Calculated properties

HfZr3CN3 in Pm-3m, neutral antisite N on the C sublattice, supercell size: 32 atoms, reference: pure elements by HSE06 (remark: doubtful: it includes the strain energy of another functional's geometry) => formation energy E_f -1.4 eV
Ga2AlSb3 in P63mc, neutral Sb vacancy (next to 3 Al and 1 Ga), 36-atom cell, from the pure elements by PBEsol+D3(BJ) (remark: doubtful: it includes the strain energy of another functional's geometry) => formation energy E_f 3.6 eV
lead tin sulfide (Pb4Sn3S7) in Imm2, neutral antisite S on the Pb sublattice (site 3 of 4), supercell size: 28 atoms, reference: pure elements by vdW-DF-cx (remark: doubtful: it includes the strain energy of another functional's geometry) => formation energy E_f 3.0 eV
manganese zinc oxide (MnZn2O3) in Cc, neutral H interstitial defect, supercell size: 36 atoms, reference: pure elements by PBEsol (remark: doubtful: it relaxed to a cell whose proportions differ from the given one's by over 8%) => formation energy E_f 1.0 eV
Co3CuAl4 intermetallic in P4/mmm, neutral Co vacancy (site 2 of 2), supercell size: 32 atoms, reference: pure elements by HSE06 (remark: doubtful: it includes the strain energy of another functional's geometry) => formation energy E_f 1.0 eV
indium gallium arsenide (In5GaAs6) in P3m1, neutral In vacancy (site 4 of 5), supercell size: 36 atoms, reference: pure elements by LDA (remark: doubtful: it includes the strain energy of another functional's geometry) => formation energy E_f 3.5 eV
Sc4Ag2ZnAl in R-3m, neutral Ag-on-Sc antisite (14-fold site), 32-atom cell, from the pure elements by r2SCAN => formation energy E_f 0.8 eV
rubidium lithium mercury fluoride (RbLiHgF6) in P312, neutral interstitial Hg, supercell size: 27 atoms, reference: pure elements by r2SCAN => formation energy E_f -4.9 eV
strontium zinc gallium germanide (Sr2ZnGa4Ge3) in P-4m2, neutral antisite Ge on the Ga sublattice (site 3 of 3), supercell size: 30 atoms, reference: pure elements by SOGGA11 (remark: doubtful: it includes the strain energy of another functional's geometry) => formation energy E_f 0.2 eV
HfPdZn4 intermetallic in P6/mmm, neutral N interstitial defect, supercell size: 36 atoms, reference: pure elements by r2SCAN => formation energy E_f -0.6 eV
ordered In0.8Al0.2P0.8Sb0.2 in Imm2, neutral interstitial Al, supercell size: 30 atoms, reference: pure elements by r2SCAN => formation energy E_f 3.0 eV
Ti3Ta3C4Si2 in P-3m1, neutral Ta vacancy (6-fold site), supercell size: 48 atoms, reference: pure elements by r2SCAN => formation energy E_f 5.7 eV
BaSrAg2Zn2 in P-3m1, neutral Zn vacancy, 24-atom cell, from the pure elements by r²SCAN+SOC => formation energy E_f 0.5 eV
MoCoPt14 in P4/mmm, neutral Pt vacancy (site 3 of 5), 32-atom cell, from the pure elements by r2SCAN => formation energy E_f 1.7 eV
Cu4Zn3 intermetallic in I4/mmm, neutral antisite Cu on the Zn sublattice (next to 10 Cu and 4 Zn), 35-atom supercell, Zn-rich conditions by PBEsol => formation energy E_f 0.4 eV
CsCl-type LaTl in Pm-3m, neutral La vacancy, 32-atom cell, La-rich by PET-MAD-S 1.6 (machine-learned potential) => formation energy E_f 1.6 eV
cadmium mercury telluride (Cd5HgTe6) in P1, neutral antisite Hg on the Te sublattice (site 1 of 6), supercell size: 24 atoms, reference: pure elements by HSE06 => formation energy E_f 3.0 eV
Cd2Hg2Zn3Te7 in Cm, neutral Cd vacancy (site 1 of 2), 42-atom cell, from the pure elements by optB88-vdW (remark: doubtful: it includes the strain energy of another functional's geometry) => formation energy E_f 1.4 eV
NaAlSi in P4/nmm, neutral Al-on-Na antisite, 24-atom cell, from the pure elements by r2SCAN => formation energy E_f 1.8 eV
B2NP in R3m, neutral B vacancy (site 1 of 4), supercell size: 32 atoms, reference: pure elements by PBEsol => formation energy E_f 2.6 eV
ScMnAsO in P4/nmm, neutral Mn vacancy, supercell size: 32 atoms, reference: pure elements by HSE06 (remark: doubtful: it includes the strain energy of another functional's geometry) => formation energy E_f -0.6 eV
Sr2Pd4GeAs3 in P-4m2, neutral As vacancy (4-fold site), supercell size: 30 atoms, reference: pure elements by PBEsol (remark: doubtful: it relaxed to a cell whose proportions differ from the given one's by over 8%) => formation energy E_f 1.6 eV
Mo2S2SeTe in P-6m2, neutral Se vacancy, 36-atom cell, from the pure elements by r²SCAN+D3(BJ) => formation energy E_f 3.2 eV
Ca3Cu8Ga3 intermetallic in P-1, neutral Cu vacancy (next to 3 Ca, 3 Cu and 4 Ga), supercell size: 28 atoms, reference: pure elements by PET-OMat-S (machine-learned potential) => formation energy E_f 0.6 eV